Simulation summary

| Crystal | Symmetry | System | Method | Work function [eV] |
|---|---|---|---|---|
| RuNi5 | Pmmn | (010) slab, 11.2 Å film | PBEsol | 4.95 |
| Pd5Ag7 | C2/m | (100) slab, 12.9 Å film | r2SCAN | 4.80 |
| TiNb2Ga2 | P4/mbm | (101) slab, 12.4 Å film | r2SCAN | 3.94 |
| TaSe4 | P4/mcc | (110) surface, 8.3 Å film | PBEsol | 4.05 |
| V4GaGeC2 | P-6m2 | (11-20) surface, 5.9 Å film | PBEsol | 4.04 |
| FePd6Au5 | Cmmm | (010) slab, 11.9 Å film | PBEsol | 5.27 |
| Ta2AuAl | P4mm | (110) surface, 4.0 Å film | r²SCAN+SOC | 4.58 |
| NbMnFeAl | F-43m | (110) slab, 8.3 Å film | PBEsol | 4.64 |
| HfNb2Sb | Cmcm | (001) slab, 5.3 Å film | r²SCAN+SOC | 3.79 |
| PtCu3 | I4/mmm | (100) slab, 7.4 Å film | r2SCAN | 4.84 |
| U4ReOsAl6 | P-3m1 | (10-10) slab, 13.6 Å film | rVV10 | 3.88 |
| Ta8Ag | I4/mmm | (110) surface, 13.6 Å film | WC | 4.43 |
| La2Rh2Pd | P4/mbm | (101) slab, 3.4 Å film | r²SCAN+SOC | 2.54 |
| In2Al | C2/c | (001) slab, 13.3 Å film | MGGAC | 4.09 |
| ScPdIn2 | Cmcm | (001) slab, 14.5 Å film | HSE12s | 4.03 |
| RuIr2Si2 | P-3m1 | (0001) slab, 10.2 Å film | HSE06 | 4.96 |